Calculated properties

According to r2SCAN+rVV10, the reaction O-H* + O-SiCl3* → (O)2SiCl2* + HCl (later ligand exchange; following O-H* + SiCl4 → O-SiCl3* + HCl; the grafted Si is bonded to one O of the surface) on hydroxylated alpha-Al2O3 (0001) surface with 15.3 bridging OH groups per square nanometre (1.37 nm² supercell) (remark: not checked against measurements) has a reaction energy (to the separated products, at the best site found) of 0.53 eV.
At the rev-vdW-DF2 level, the surface step N2H4* + Cl* → NH2NH* + HCl* on an Ru(0001) slab carrying 5.9 preadsorbed Cl atoms per nm² (supercell area of 1.02 nm²) (remark: not checked against measurements) shows a reaction energy (each species adsorbed separately) of 0.96 eV.